First-principles data

According to B2GP-PLYP-D3(BJ)//ωB97X-D3(BJ), e + HfCl$_{3}$(OAc) → Cl + HfCl$_{2}$(OAc)+ + 2e (dissociative ionization, gas phase) (remark: not checked against measurements) has a thermochemical threshold energy at 0 K of 11.55 eV.